{"compound": "Ga-Zn-O in the amorphous phase (Ga:Zn at. ratio 5:1)", "system": "Ga atom (bonded to 5 O; 3.87 Å from the defect) at an O vacancy (charge +2; the missing O was bonded to 3 Ga; nearest metals Ga at 1.6 Å, Ga at 2.2 Å, Ga at 2.6 Å, Ga at 3.3 Å and Ga at 3.4 Å)", "method": "r2SCAN", "remark": "not checked against measurements; a learned potential made the glass; includes a lasting rearrangement of the glass; without the cell's charged background, about 0.2 eV higher per unit of positive charge; with the core hole its sign may differ", "initial-state Ga 1s core-level binding energy shift relative to the Ga average in the defect-free film [eV]": -0.09, "initial-state ΔBE(Ga 1s) vs. the same atom without the defect [eV]": 0.12}
{"compound": "Ga-Zn-O in the amorphous phase (Ga:Zn at. ratio 1:5)", "system": "Ga atom (bonded to 4 O; 3.94 Å from the defect) at an O vacancy holding two H (charge +2; as one H on metal and a hydroxyl; the missing O was bonded to 2 Ga and 1 Zn; nearest metals Ga at 1.7 Å, Zn at 2.0 Å, Ga at 2.9 Å, Zn at 3.0 Å and Ga at 3.3 Å)", "method": "r2SCAN", "remark": "not checked against measurements; a learned potential made the glass; without the cell's charged background, about 0.2 eV higher per unit of positive charge; with the core hole its sign may differ", "initial-state Ga 1s core-level binding energy shift relative to the Ga average in the defect-free film [eV]": -0.12, "initial-state ΔBE(Ga 1s) vs. the same atom without the defect [eV]": 0.03}
{"compound": "Ga-Zn-O in the amorphous phase (Ga:Zn at. ratio 1:1)", "system": "Ga atom (bonded to 4 O; 2.50 Å from the defect) at interstitial H (charge -1; as a hydroxyl; nearest metals Zn at 2.5 Å, Ga at 2.5 Å, Zn at 2.5 Å, Ga at 2.6 Å and Ga at 3.0 Å)", "method": "r2SCAN", "remark": "not checked against measurements; a learned potential made the glass; metals trap two of the electrons; includes a lasting rearrangement of the glass; without the cell's charged background, about 0.2 eV higher per unit of positive charge; with the core hole its sign may differ", "initial-state Ga 1s core-level binding energy shift relative to the Ga average in the defect-free film [eV]": 0.02, "initial-state ΔBE(Ga 1s) vs. the same atom without the defect [eV]": 0.34}
{"compound": "amorphous Ga2O3", "system": "Ga atom (bonded to 5 O; 3.98 Å from the defect) at interstitial H (charge -1; as H on metal; nearest metals Ga at 1.5 Å, Ga at 2.6 Å, Ga at 2.6 Å, Ga at 2.7 Å and Ga at 3.4 Å)", "method": "r2SCAN", "remark": "not checked against measurements; a learned potential made the glass; usually not the lowest form at this charge; without the cell's charged background, about 0.2 eV higher per unit of positive charge; with the core hole its sign may differ", "initial-state Ga 1s core-level binding energy shift relative to the Ga average in the defect-free film [eV]": -0.20, "initial-state ΔBE(Ga 1s) vs. the same atom without the defect [eV]": -0.10}
{"compound": "amorphous In-Ga-Zn-O (In:Ga:Zn = 1:4:1)", "system": "Ga atom (bonded to 4 O; 3.28 Å from the defect) at an O vacancy (charge 0; the missing O was bonded to 1 In and 2 Ga; nearest metals Ga at 1.8 Å, In at 1.8 Å, Ga at 2.6 Å, Ga at 3.3 Å and Ga at 3.3 Å)", "method": "r2SCAN", "remark": "not checked against measurements; a learned potential made the glass; with the core hole its sign may differ", "initial-state Ga 1s core-level binding energy shift relative to the Ga average in the defect-free film [eV]": 0.11, "initial-state ΔBE(Ga 1s) vs. the same atom without the defect [eV]": 0.06}
{"compound": "amorphous In-Ga oxide (In:Ga = 1:2)", "system": "Ga atom (bonded to 4 O; 3.81 Å from the defect) at an O vacancy holding one H (charge -1; as H on metal; the missing O was bonded to 1 In and 3 Ga; nearest metals Ga at 1.4 Å, Ga at 2.0 Å, Ga at 2.3 Å, In at 3.1 Å and Ga at 3.3 Å)", "method": "r2SCAN", "remark": "not checked against measurements; a learned potential made the glass; metals trap two of the electrons, and in HSE06 such forms are almost never as stable as charge +1; without the cell's charged background, about 0.2 eV higher per unit of positive charge; with the core hole its sign may differ", "initial-state Ga 1s core-level binding energy shift relative to the Ga average in the defect-free film [eV]": -0.19, "initial-state ΔBE(Ga 1s) vs. the same atom without the defect [eV]": 0.04}
{"compound": "amorphous In-Ga-Zn oxide (In:Ga:Zn = 3:1:2)", "system": "Ga atom (bonded to 4 O; 2.43 Å from the defect) at interstitial H (charge +1; as a hydroxyl; nearest metals In at 2.4 Å, In at 2.4 Å, Ga at 2.4 Å, Zn at 2.6 Å and Zn at 3.2 Å)", "method": "r2SCAN", "remark": "not checked against measurements; a learned potential made the glass; without the cell's charged background, about 0.2 eV higher per unit of positive charge; with the core hole its sign may differ", "initial-state Ga 1s core-level binding energy shift relative to the Ga average in the defect-free film [eV]": 0.10, "initial-state ΔBE(Ga 1s) vs. the same atom without the defect [eV]": 0.11}
{"compound": "In-Ga-O in the amorphous phase (In:Ga at. ratio 1:5)", "system": "Ga atom (bonded to 4 O; 3.41 Å from the defect) (the higher in shift of 2 such) at an O vacancy with two H 4.0 and 5.8 Å away (charge +2; as one H on metal and a hydroxyl; the missing O was bonded to 3 Ga; the metals nearest to the vacant site are Ga at 2.1 Å, Ga at 2.2 Å, Ga at 2.6 Å, Ga at 2.8 Å and Ga at 3.0 Å)", "method": "r2SCAN", "remark": "not checked against measurements; a learned potential made the glass; includes a lasting rearrangement of the glass; without the cell's charged background, about 0.2 eV higher per unit of positive charge; with the core hole its sign may differ", "initial-state Ga 1s core-level binding energy shift relative to the Ga average in the defect-free film [eV]": 0.51, "initial-state ΔBE(Ga 1s) vs. the same atom without the defect [eV]": 0.27}
{"compound": "amorphous In-Ga-Zn oxide (In:Ga:Zn = 3:2:1)", "system": "Ga atom (bonded to 4 O; 2.36 Å from the defect) at interstitial H (charge -1; as a hydroxyl; nearest metals Ga at 2.4 Å, In at 2.5 Å, In at 2.8 Å, In at 3.0 Å and In at 3.6 Å)", "method": "r2SCAN", "remark": "not checked against measurements; a learned potential made the glass; it may ionize in a larger cell; metals trap two of the electrons, and in HSE06 such forms are almost never as stable as charge +1; without the cell's charged background, about 0.2 eV higher per unit of positive charge; with the core hole its sign may differ", "initial-state Ga 1s core-level binding energy shift relative to the Ga average in the defect-free film [eV]": 0.18, "initial-state ΔBE(Ga 1s) vs. the same atom without the defect [eV]": 0.27}
{"compound": "In-Ga-O in the amorphous phase (In:Ga at. ratio 2:1)", "system": "Ga atom (bonded to 5 O; 3.47 Å from the defect) at an O vacancy holding two H (charge +2; as one H on metal and a hydroxyl; the missing O was bonded to 2 In and 2 Ga; nearest metals Ga at 1.9 Å, In at 2.2 Å, In at 2.3 Å, Ga at 3.3 Å and Ga at 3.5 Å)", "method": "r2SCAN", "remark": "not checked against measurements; a learned potential made the glass; without the cell's charged background, about 0.2 eV higher per unit of positive charge; with the core hole its sign may differ", "initial-state Ga 1s core-level binding energy shift relative to the Ga average in the defect-free film [eV]": 0.04, "initial-state ΔBE(Ga 1s) vs. the same atom without the defect [eV]": 0.04}
{"compound": "amorphous Ga-Zn oxide (Ga:Zn = 2:1)", "system": "Ga atom (bonded to 4 O and 1 H; to 4 O without the defect; 1.81 Å from the defect) at an O vacancy holding one H (charge +1; as H on metal; the missing O was bonded to 3 Ga; nearest metals Ga at 1.8 Å, Ga at 1.9 Å, Ga at 2.8 Å, Ga at 3.5 Å and Ga at 3.7 Å)", "method": "r2SCAN", "remark": "not checked against measurements; a learned potential made the glass; includes a lasting rearrangement of the glass; without the cell's charged background, about 0.2 eV higher per unit of positive charge; with the core hole its sign may differ", "initial-state Ga 1s core-level binding energy shift relative to the Ga average in the defect-free film [eV]": 0.57, "initial-state ΔBE(Ga 1s) vs. the same atom without the defect [eV]": 0.44}
{"compound": "amorphous In-Ga-Zn-O (In:Ga:Zn = 2:3:1)", "system": "Ga atom (bonded to 5 O; 2.34 Å from the defect) at interstitial H (charge -1; as a hydroxyl; nearest metals Ga at 2.3 Å, Ga at 2.3 Å, Ga at 2.7 Å, In at 2.8 Å and In at 2.9 Å)", "method": "r2SCAN", "remark": "not checked against measurements; a learned potential made the glass; metals trap two of the electrons, and in HSE06 such forms are almost never as stable as charge +1; without the cell's charged background, about 0.2 eV higher per unit of positive charge; with the core hole its sign may differ", "initial-state Ga 1s core-level binding energy shift relative to the Ga average in the defect-free film [eV]": 0.29, "initial-state ΔBE(Ga 1s) vs. the same atom without the defect [eV]": 0.03}
{"compound": "amorphous In-Ga-Zn-O (In:Ga:Zn = 1:2:1)", "system": "Ga atom (bonded to 5 O; 3.97 Å from the defect) at an O vacancy (charge 0; the missing O was bonded to 1 In and 2 Ga; nearest metals Ga at 1.5 Å, Ga at 1.6 Å, In at 2.3 Å, Zn at 2.9 Å and Zn at 2.9 Å)", "method": "r2SCAN", "remark": "not checked against measurements; a learned potential made the glass; with the core hole its sign may differ", "initial-state Ga 1s core-level binding energy shift relative to the Ga average in the defect-free film [eV]": -0.23, "initial-state ΔBE(Ga 1s) vs. the same atom without the defect [eV]": -0.09}
{"compound": "In-Ga-O in the amorphous phase (In:Ga at. ratio 1:1)", "system": "Ga atom (bonded to 4 O; 3.59 Å from the defect) at an O vacancy with one H 2.5 Å away (charge -1; as H on metal; the missing O was bonded to 3 In; the metals nearest to the vacant site are In at 1.6 Å, In at 1.9 Å, In at 2.2 Å, Ga at 3.2 Å and In at 3.5 Å)", "method": "r2SCAN", "remark": "not checked against measurements; a learned potential made the glass; metals trap two of the electrons, and in HSE06 such forms are almost never as stable as charge +1; without the cell's charged background, about 0.2 eV higher per unit of positive charge; with the core hole its sign may differ", "initial-state Ga 1s core-level binding energy shift relative to the Ga average in the defect-free film [eV]": 0.05, "initial-state ΔBE(Ga 1s) vs. the same atom without the defect [eV]": 0.04}